First-principles data

[r2SCAN] C_O+H near the a-SiO₂/a-InGaZnO₄ interface (model 2), 6.6 Å into the amorphous InGaZnO4 from interface 1 (remark: one site in one model; includes a wider rearrangement of the stack; an unsure charge correction; the passivant doesn't stay bonded at the defect; binding against interstitial H probably comes from the glass's unlike sites, not an attraction; its depth differs with its charge; not checked against measurements): EB, positive when bound, relative to interstitial H 5.0 Å deep in amorphous InGaZnO₄, EF at the centre of the amorphous InGaZnO₄ gap = 0.47 eV